According to r2SCAN+rVV10, TlBaPaS₄ [I4mm] has an avg. Bader charge (Tl) of 0.66 e, an avg. Bader charge (Ba) of 1.55 e, an avg. Bader charge (Pa) of 2.32 e and an avg. Bader charge (S) of -1.13 e.
At the r2SCAN meta-GGA level, Mn₆RuIr [P4/m] shows an avg. Bader charge (Mn) of 0.43 e, an avg. Bader charge (Ru) of -1.03 e and an avg. Bader charge (Ir) of -1.56 e.
At the r2SCAN meta-GGA level, Sc₅AgIn₄ [P4/mmm] shows an avg. Bader charge (Sc) of 1.33 e, an avg. Bader charge (Ag) of -1.44 e and an avg. Bader charge (In) of -1.30 e.
According to r2SCAN+rVV10, C₁₄H₁₂N₄O₃S [P2₁] has an avg. Bader charge (C) of 0.21 e, an avg. Bader charge (H) of 0.12 e, an avg. Bader charge (O) of -0.77 e, an avg. Bader charge (N) of -0.86 e and an avg. Bader charge (S) of 1.39 e.